Computed values

| Formula | Case | Method | Remark | Result |
|---|---|---|---|---|
| AlMe2Cl adsorbed on α-quartz SiO2(0001) with 9.7 F per nm² | coverage 0.70 per nm², reacted: split into AlCH3FCl (with F from the surface, on F) and CH3 (on Si), 1 Al-C bond opened | ωB97M-V//r2SCAN+rVV10 | not checked against measurements; counts from the monomer, though the vapour can be largely dimers; other products may be lower | ΔE$_{ads}$, reactive, from the gas phase (exothermic < 0) -1.31 eV |
| β-Si$_3$N$_4$(0001) surface with 6.0 NH$_2$ and 6.0 NH groups per nm² | C atom (in C4H12NSi; bonded to 2 H, N and C; one of 2 alike) of the adsorbed product of the step N-H* + SiH2(NEt2)2 → N-SiH2(NEt2)* + HNEt2, coverage 0.67 per nm² | HSE06 ΔSCF on r2SCAN+rVV10 geometries | not checked against measurements; the product may have lower forms | core-level C 1s binding-energy shift (relative to C bonded to 2 H, N and C in gaseous SiH2(NEt2)2) -1.23 eV |